When Ge replacing Mg in ordered Mg0.125Zn0.875Se in F-43m (chemically ordered alloy) is calculated with r²SCAN, the nearest-neighbour distance d_NN of Ge (neighbour: Se), charge +2 is 2.41 Å, the off-centre displacement of the Ge atom at charge +2 is 0.01 Å, the nearest-neighbour distance d_NN of Ge (neighbour: Se), charge 0 is 2.64 Å and the off-centre displacement of the Ge atom at charge 0 is 0.21 Å.